r2SCAN molecular dynamics predicts that the recoil ejection of SiI from the surface of H-terminated Si(100)-(2×1) (initially one H per dimer atom) with 1.7 H atoms per nm² replaced by I (one run with SiI recoiling as a unit at an initial 31.24 eV along the outward normal, bound to the surface by 3 Si–Si bonds, its Si starting 2.28 Å below the uppermost atom, 1.18 nm² supercell at 0 K) has a trajectory angle to the surface normal upon detachment of the silicon of 30 degrees, a lateral kinetic energy of the Si atom as it clears the surface of 0.16 eV, an instantaneous kinetic energy of the substrate atoms as the Si breaks clear of 0.69 eV and a maximum slab-atom displacement d_max as the Si clears the surface of 0.76 Å.